First-principles data

At the PBE level, a (11-20) slab of ScCdInO₄ (scandium cadmium indium oxide) [R3m] (5.2 Å thick film) shows an avg. NN distance r_NN of 2.062 Å, a slab thickness between the outermost nuclei of 3.878 Å and a shortest interatomic distance of 1.900 Å.
According to PBEsol, a (11-20) slab of CdAg intermetallic [P-6m2] (9.0 Å thick film) has an avg. NN distance r_NN of 2.828 Å, a slab thickness between the outermost nuclei of 7.459 Å and a shortest interatomic distance of 2.802 Å.
According to PBE, a (100) slab of TiNbO₄ (titanium niobium oxide) [Cmmm] (13.4 Å thick film) has an avg. NN distance r_NN of 1.920 Å, a slab thickness between the outermost nuclei of 12.92 Å and a shortest interatomic distance of 1.824 Å.
At the PBEsol level, the (100) surface of HfZrN2 [Pmmn] (7.9 Å film) shows an avg. NN distance r_NN of 2.153 Å, a slab thickness between the outermost nuclei of 6.268 Å and a shortest interatomic distance of 2.065 Å.
According to PBE, the (100) surface of Au9HgSn2 [C2] (13.1 Å film) has an avg. NN distance r_NN of 2.827 Å, a slab thickness between the outermost nuclei of 12.46 Å and a shortest interatomic distance of 2.666 Å.
At the PBE level, a (100) slab of CrTaO₄ (chromium tantalum oxide) [Cmmm] (9.8 Å thick film) shows an avg. NN distance r_NN of 1.924 Å, a slab thickness between the outermost nuclei of 8.913 Å and a shortest interatomic distance of 1.832 Å.
At the r2SCAN level, a (110) slab of half-Heusler ScAuSn [F-43m] (6.9 Å thick film) shows an avg. NN distance r_NN of 2.767 Å, a slab thickness between the outermost nuclei of 5.117 Å and a shortest interatomic distance of 2.688 Å.
According to r2SCAN, a (111) slab of NaTh₃ intermetallic [Pm-3m] (11.4 Å thick film) has an avg. NN distance r_NN of 3.414 Å, a slab thickness between the outermost nuclei of 10.04 Å and a shortest interatomic distance of 3.361 Å.
At the PBEsol level, a (010) slab of TiTaSi₄ (titanium tantalum silicide) [Amm2] (7.1 Å thick film) shows an avg. NN distance r_NN of 2.471 Å, a slab thickness between the outermost nuclei of 5.816 Å and a shortest interatomic distance of 2.371 Å.
According to PBE+D3(BJ), a nanosheet of Re₃Se₄Cl [P-1] (2 ML) has an avg. NN distance r_NN of 2.480 Å, a vertical distance between the top and bottom atoms of 16.00 Å and an average layer-to-layer distance of 8.049 Å.
According to PBE, a (10-10) slab of TaV₂Nb₃N₆ (tantalum vanadium niobium nitride) [P-62m] (13.0 Å thick film) has an avg. NN distance r_NN of 2.105 Å, a slab thickness between the outermost nuclei of 11.54 Å and a shortest interatomic distance of 1.944 Å.
According to PBE, the (11-20) surface of CoFe [R-3m] (3.8 Å film) has an avg. NN distance r_NN of 2.370 Å, a slab thickness between the outermost nuclei of 2.412 Å and a shortest interatomic distance of 2.246 Å.
According to r2SCAN, the (100) surface of HfCoNiSi2 [I-4m2] (7.4 Å film) has an avg. NN distance r_NN of 2.297 Å, a slab thickness between the outermost nuclei of 5.952 Å and a shortest interatomic distance of 2.178 Å.
At the PBE level, the (100) surface of Mg2Ti3O8 [C2/m] (14.6 Å film) shows an avg. NN distance r_NN of 1.943 Å, a slab thickness between the outermost nuclei of 12.67 Å and a shortest interatomic distance of 1.879 Å.
According to PBEsol, a (100) slab of Tl₂FeGeTe₄ [I-42m] (12.3 Å thick film) has an avg. NN distance r_NN of 2.789 Å, a slab thickness between the outermost nuclei of 11.00 Å and a shortest interatomic distance of 2.546 Å.
According to PBE, the (100) surface of T′-Nd2CuO4 [I4/mmm] (3.9 Å film) has an avg. NN distance r_NN of 2.095 Å, a slab thickness between the outermost nuclei of 2.131 Å and a shortest interatomic distance of 1.978 Å.
At the PBEsol level, a (010) slab of WMo₂ intermetallic [Fmmm] (11.1 Å thick film) shows an avg. NN distance r_NN of 2.657 Å, a slab thickness between the outermost nuclei of 8.726 Å and a shortest interatomic distance of 2.639 Å.
According to PBE+D3(BJ), a sheet of SnGeSb4Te8 [Cm] (2 layers) has an avg. NN distance r_NN of 2.969 Å, a vertical distance between the top and bottom atoms of 24.84 Å and an average layer-to-layer distance of 13.72 Å.
At the PBEsol level, a (101) film of Ni2TlS2 (about 7 Å thick, with Te for the outermost S) shows an avg. NN distance r_NN of 2.369 Å, a vertical distance between the top and bottom atoms of 6.532 Å and a nearest-neighbour distance from a substitution site to the rest of the slab of 2.453 Å.
At the PBEsol level, a (11-20) slab of MnCo intermetallic [P-6m2] (7.3 Å thick film) (remark: doubtful) shows an avg. NN distance r_NN of 2.329 Å, a slab thickness between the outermost nuclei of 5.915 Å and a shortest interatomic distance of 2.311 Å.
According to PBE+D3(BJ), a sheet of Hf3ZrSSe7 [Cm] (1 layer) has an avg. NN distance r_NN of 2.630 Å, a vertical distance between the top and bottom atoms of 3.188 Å and an a-axis length of 7.452 Å.
At the PBEsol level, a (11-20) slab of In₂NP [R3m] (5.7 Å thick film) shows an avg. NN distance r_NN of 2.213 Å, a slab thickness between the outermost nuclei of 4.675 Å and a shortest interatomic distance of 2.071 Å.
At the PBEsol level, a (0001) slab of TaCo₃ intermetallic [R-3m] (4.1 Å thick film) shows an avg. NN distance r_NN of 2.430 Å, a slab thickness between the outermost nuclei of 1.991 Å and a shortest interatomic distance of 2.430 Å.
At the PBE level, a (11-20) slab of Mn₂SbBi [P-6m2] (4.2 Å thick film) shows an avg. NN distance r_NN of 2.679 Å, a slab thickness between the outermost nuclei of 2.974 Å and a shortest interatomic distance of 2.653 Å.
According to PBEsol, a (110) slab of PtNi₃Al₄ intermetallic [P4/mmm] (10.2 Å thick film) has an avg. NN distance r_NN of 2.457 Å, a slab thickness between the outermost nuclei of 8.456 Å and a shortest interatomic distance of 2.371 Å.
According to PBE, the (100) surface of CaMg [Cmmm] (7.8 Å film) has an avg. NN distance r_NN of 3.265 Å, a slab thickness between the outermost nuclei of 6.109 Å and a shortest interatomic distance of 3.057 Å.
At the PBE level, a (11-20) slab of MgScAlO₄ (magnesium scandium aluminum oxide) [R3m] (6.5 Å thick film) shows an avg. NN distance r_NN of 1.898 Å, a slab thickness between the outermost nuclei of 5.278 Å and a shortest interatomic distance of 1.778 Å.
According to PBE, a (11-20) slab of GaAlSbBi (thickness: approx. 9 Å, indexing: ordered cell, substitution: P for outermost Bi) has an avg. NN distance r_NN of 2.553 Å, a vertical distance between the top and bottom atoms of 6.940 Å and a nearest-neighbour distance from a substitution site to the rest of the slab of 2.373 Å.
At the PBE+D3(BJ) level, a sheet of 2H-VS2 [P63/mmc] (3 layers) shows an avg. NN distance r_NN of 2.348 Å, a vertical distance between the top and bottom atoms of 14.70 Å and an average layer-to-layer distance of 5.854 Å.
According to PBE, a (010) slab of TaNbP₂ (tantalum niobium phosphide) [Imm2] (6.7 Å thick film) has an avg. NN distance r_NN of 2.461 Å, a slab thickness between the outermost nuclei of 5.287 Å and a shortest interatomic distance of 2.399 Å.
At the r2SCAN level, a (110) slab of B3 AlAs (10.0 Å thick film) shows an avg. NN distance r_NN of 2.439 Å, a slab thickness between the outermost nuclei of 8.452 Å and a shortest interatomic distance of 2.417 Å.
According to PBE, a (101) slab of PdPb₂ intermetallic [I4/mcm] (4.5 Å thick film) has an avg. NN distance r_NN of 2.818 Å, a slab thickness between the outermost nuclei of 3.080 Å and a shortest interatomic distance of 2.800 Å.